DFT results

## HfPt₁₀Ta (space group C2/m, No. 12), -3% biaxial strain in the (001) plane
r2SCAN meta-GGA results
longest distance from Pt to its first shell of neighbours: 2.948 Å
strain normal to the (001) plane: 3.808 %

## BiPtTe (space group Pmn2₁, No. 31), +1.6% uniaxial strain along [001]
r2SCAN meta-GGA results
longest distance from Pt to its first shell of neighbours: 2.808 Å
mean transverse strain: -0.540 %

## La₄NiPt₃Si₄ (space group C2, No. 5), at 1.5 GPa
r2SCAN meta-GGA results
longest distance from Pt to its first shell of neighbours: 2.475 Å
change in volume: -1.340 %

## PdPtTa₂ (space group Cmmm, No. 65)
r2SCAN meta-GGA results
longest distance from Pt to its first shell of neighbours: 2.850 Å

## SrPtO3 (space group Imma), -1% biaxial strain in the (100) plane
HSE06 hybrid DFT results
longest distance from Pt to its first shell of neighbours: 2.020 Å
strain normal to the (100) plane: 0.863 %

## NbPt (space group Pmma), +1.6% uniaxial strain along [001]
r2SCAN meta-GGA results
longest distance from Pt to its first shell of neighbours: 2.934 Å
mean transverse strain: -0.418 %